Si: silicon with 1 Ga added and 3 Si removed, structure 844d6e by PBEsol → E − E_start 0.00 eV